DFT results

the reaction CO* → C* + O* on Ru(10-15) / r²SCAN+rVV10//rev-vdW-DF2 (remark: not checked against measurements) / reaction energy relative to isolated adsorbed species, without coadsorbate interactions: -0.40 eV
the reaction IrF4* → IrF3* + F* on Ir(111) / rev-vdW-DF2 (remark: this method puts whole depositions too far uphill) / reaction energy relative to isolated adsorbed species, without coadsorbate interactions: -0.56 eV
bare Mo(110), reaction toluidine → C7H8N* + H* (by C-H scission; toluidine = p-toluidine), 1.12 nm² cell / r²SCAN+rVV10 (remark: not checked against measurements) / adsorbed-product state energy with respect to the isolated reactants (with annealing of the surface): -4.35 eV
reaction of adsorbed Mo(NH)F5 to form adsorbed Mo(HF)NF4 at the molybdenum/nitrogen-terminated (001) face of beta-phase Mo2N / r²SCAN+rVV10//rev-vdW-DF2 (remark: this method puts whole depositions too far uphill; may include the slab's own magnetism) / reaction energy relative to isolated adsorbed species, without coadsorbate interactions: 0.65 eV
the reaction CH2C(O)CHCCHCH* → CH2C(O)CHCCHC* + H* on Rh(111) / r²SCAN+rVV10//rev-vdW-DF2 (remark: not checked against measurements; the slab's lower magnetic state isn't used) / reaction energy relative to isolated adsorbed species, without coadsorbate interactions: -0.02 eV
reaction AlCpCl2* → AlCpCl* + Cl* on Al/Ni-terminated NiAl(110) / optB88-vdW//rev-vdW-DF2 (remark: this method puts whole depositions too far uphill) / reaction energy relative to isolated adsorbed species, without coadsorbate interactions: 0.35 eV
splitting of chemisorbed SiClOCH3 into adsorbed SiOCH3 and a chlorine adatom on Si-terminated TaSi2(10-12) / RPBE//rev-vdW-DF2 (remark: not checked against measurements) / reaction energy relative to isolated adsorbed species, without coadsorbate interactions: -0.51 eV
the reaction COOH* → CO* + OH* on Co/Si-terminated CoSi2(110) / optB88-vdW//rev-vdW-DF2 (remark: not checked against measurements) / reaction energy relative to isolated adsorbed species, without coadsorbate interactions: -1.19 eV
amorphous SiO2 with 4.1 OH/nm², reaction [CHO2]* + Mo(CO)6 → [CHO2]Mo(CO)5* + CO at a full inhibitor layer of HCOOH (bound by HCOOH + OH* → CHO2* + H2O; 4.1 per nm²), less one molecule per cell,, simulation cell cross-section 1.45 nm² / optB88-vdW//r²SCAN+rVV10 (remark: not checked against measurements; one patch of a glass that a learned potential made; the slab has a lower form) / ΔE_rxn (separated reactants → adsorbed products): -0.13 eV / reaction energy from the separated reactants to the separated products: 0.08 eV
decomposition of surface-bound CHNH to surface-bound CH and NH on silicon-terminated tetragonal MoSi2(112) / r²SCAN+rVV10//rev-vdW-DF2 (remark: not checked against measurements; the surface itself rearranges) / reaction energy relative to isolated adsorbed species, without coadsorbate interactions: -1.40 eV
step H2O* + I* → HI* + OH* on NbSi2(10-12) with Si termination / r²SCAN+rVV10//rev-vdW-DF2 (remark: not checked against measurements) / reaction energy relative to isolated adsorbed species, without coadsorbate interactions: 0.58 eV
W(CH2)_ads → W_ads + CH2_ads step on Si-terminated WSi2(112) with the tetragonal structure / RPBE//rev-vdW-DF2 (remark: this method puts whole depositions too far uphill; the surface itself rearranges) / reaction energy relative to isolated adsorbed species, without coadsorbate interactions: 0.54 eV
amorphous Ta2O5 with 4.7 OH per nm², reaction [C5H13O2Si]* + Ru(tmm)(CO)3 → [C5H13O2Si]Ru(tmm)(CO)2* + CO (Ru(tmm)(CO)3 = tricarbonyl(trimethylenemethane)ruthenium) at a full inhibitor layer of trimethoxy(propyl)silane (bound by Si(nPr)(OMe)3 + H* → SiC5H13O2* + CH4O; 1.6 per nm²), less one molecule per cell,, 1.27 nm² cell / r²SCAN+rVV10 (remark: not checked against measurements; one patch of a glass that a learned potential made; the slab has a lower form) / ΔE_rxn (separated reactants → adsorbed products): 0.73 eV / reaction energy from the separated reactants to the separated products: 1.05 eV
the reaction Ta(NH)I2* → Ta(HI)NI* on N-terminated ε-TaN(10-11) / rev-vdW-DF2 (remark: this method puts whole depositions too far uphill) / reaction energy relative to isolated adsorbed species, without coadsorbate interactions: 1.98 eV
Al(CH3CH(CH2)CH3)2(acac)* → Al(CH3CH(CH2)CH3)2* + acac* on the Al/Ir-terminated IrAl(110) surface, acac: acetylacetonate / RPBE//rev-vdW-DF2 (remark: this method puts whole depositions too far uphill) / reaction energy relative to isolated adsorbed species, without coadsorbate interactions: 0.24 eV
reaction SiCl3N(CH3)2* → SiCl2N(CH3)2* + Cl* on Si-terminated ZrSi2(021) (axes c < a < b) / RPBE//rev-vdW-DF2 (remark: not checked against measurements) / reaction energy relative to isolated adsorbed species, without coadsorbate interactions: -1.00 eV
NiO(CH2CHCH2)* → Ni(CH2CHCH2)* + O* on Ni(111) / optB88-vdW//rev-vdW-DF2 (remark: this method puts whole depositions too far uphill) / reaction energy relative to isolated adsorbed species, without coadsorbate interactions: 0.12 eV
cyclo[CH2CH2CH2CH2CH]* to cyclo[CH2CH2CH2CHCH]* + H* over Si-terminated C54-TiSi2(111) / rev-vdW-DF2 (remark: not checked against measurements) / reaction energy relative to isolated adsorbed species, without coadsorbate interactions: 0.39 eV
reaction Al(C2H5)2(Cp)* → Al(C2H5)2* + (Cp)* on Al-terminated RuAl(100) / r²SCAN+rVV10//rev-vdW-DF2 (remark: this method puts whole depositions too far uphill) / reaction energy relative to isolated adsorbed species, without coadsorbate interactions: 0.16 eV
bare W(110), reaction Mo(C6H6)2 → C12H11Mo* + H* (by C-H scission), 1.13 nm² cell / rev-vdW-DF2//r²SCAN+rVV10 (remark: not checked against measurements; a structure isn't fully relaxed) / adsorbed-product state energy with respect to the isolated reactants (with annealing of the surface): -4.36 eV
reaction CHCHCHCHCCCHCH* → CHCHCCCHCH* + C2H2* on Si-terminated IrSi(011) (axes b < a < c) / optB88-vdW//rev-vdW-DF2 (remark: not checked against measurements) / reaction energy relative to isolated adsorbed species, without coadsorbate interactions: -0.15 eV
OH- and NH-terminated β-Si3N4(0001) (6.0 OH/nm², 6.0 NH/nm²), reaction Ru(cymene)(chd) → Ru(cymene)* + chd (Ru(cymene)(chd) = (1,3-cyclohexadiene)(p-cymene)ruthenium), simulation cell cross-section 1.50 nm² / optB88-vdW//r²SCAN+rVV10 (remark: not checked against measurements; the slab has a lower form) / reaction energy from the separated reactants to the separated products: 2.35 eV
the reaction Ni(CO)3* → Ni(CO)2* + CO* on Ni/Si-terminated NiSi(111) / rev-vdW-DF2 (remark: this method puts whole depositions too far uphill) / reaction energy relative to isolated adsorbed species, without coadsorbate interactions: -0.38 eV
Si0.5Ge0.5(100)-(2×1):H (1 H per dimer atom), reaction Si-H* + Ru(tmm)(CO)3 → Si-Ru(CO)3(tmm·H)* (Ru(tmm)(CO)3 = tricarbonyl(trimethylenemethane)ruthenium), simulation cell cross-section 1.22 nm² / optB88-vdW//r²SCAN+rVV10 (remark: not checked against measurements; one random arrangement of the alloy) / ΔE_rxn (separated reactants → adsorbed products): -0.92 eV
CH2-bridged OSG (SiCOH) with CH2 at 25% of the bridging sites (modeled as Si32C16O48H32), reaction Si-C + H2O → Si-OH + H-C of one molecule with one Si-C bond, arithmetic mean across 3 typical bonds / rev-vdW-DF2 on r²SCAN+rVV10 geometries (remark: the same calculation in r2SCAN+rVV10 missed its lab check on reaction energies; the glass is a bond-switching model) / ΔrE relative to the infinitely separated molecule and glass, negative if exoergic: -0.24 eV
porous organosilicate glass (SiCOH) with two methyl groups to three Si (modelled as Si27C18O45H54), reaction Si-O + HBr → Si-Br + H-O of one molecule with one Si-O bond, at one 1.62 Å bond picked as typical, with the attacked Si bonded to 4 O, and the leaving O to 2 Si at an angle of 141° to the bond / PBE0-D3(BJ) on r²SCAN+rVV10 geometries (remark: the same calculation in r2SCAN+rVV10 missed its lab check on reaction energies; the glass is a bond-switching model) / ΔrE relative to the infinitely separated molecule and glass, negative if exoergic: 0.06 eV
hydrogenated amorphous silicon carbonitride (SiCN:H) with 21% H (modelled as Si46N32C26H28), reaction Si-N + H2O → Si-OH + H-N of one molecule with one Si-N bond, at one 1.79 Å bond picked for a low transition state and for a low product, with the attacked Si bonded to 1 H and 3 N, and the leaving N to 3 Si at angles of 89° and 120° to the bond / rev-vdW-DF2 on r²SCAN+rVV10 geometries (remark: the same calculation in r2SCAN+rVV10 missed its lab check on reaction energies; the glass is a bond-switching model; this glass's gap and easiest reactions may be those of defects) / ΔrE relative to the infinitely separated molecule and glass, negative if exoergic: -1.59 eV
amorphous InGaZnO4 with 6.9 OH/nm², reaction HfCl4 → HfCl3* + Cl* at a full inhibitor layer of (dimethylamino)trimethylsilane (bound by SiMe3(NMe2) + H* → SiC3H9* + C2H7N; 3.4 per nm²), less one molecule per cell,, simulation cell cross-section 1.16 nm² / ωB97M-V//r²SCAN+rVV10 (remark: not checked against measurements; one patch of a glass that a learned potential made; the slab has a lower form) / ΔE_rxn (separated reactants → adsorbed products): -2.18 eV
elementary step cyclo[C(CH2CH3)(SiI)CHCHCHCH]* ⟶ cyclo[C(CH2CH3)(Si)CHCHCHCH]* + I* on the Ni-terminated (100) facet of δ-Ni2Si in the cell setting b < a < c / optB88-vdW//rev-vdW-DF2 (remark: not checked against measurements) / reaction energy relative to isolated adsorbed species, without coadsorbate interactions: -1.00 eV
reaction Al(N(CH3)2)* + H* → Al* + HN(CH3)2* on Al-terminated θ-CuAl2(001) / r²SCAN+rVV10//rev-vdW-DF2 (remark: this method puts whole depositions too far uphill) / reaction energy relative to isolated adsorbed species, without coadsorbate interactions: -0.21 eV
adsorbate-free Co(0001), etch step XeF2(g) → F (on 3 Co) + XeF (on 2 Co) (XeF2 breaking its Xe-F bond), 0.84 nm^2 surface supercell / rev-vdW-DF2//r²SCAN+rVV10 (remark: not checked against measurements) / reaction energy from the separated reactants to the product: -2.31 eV
decomposition AlF2I* → AlF2* + I* over Al-terminated γ-TiAl(110) / RPBE//rev-vdW-DF2 (remark: this method puts whole depositions too far uphill) / reaction energy relative to isolated adsorbed species, without coadsorbate interactions: 0.21 eV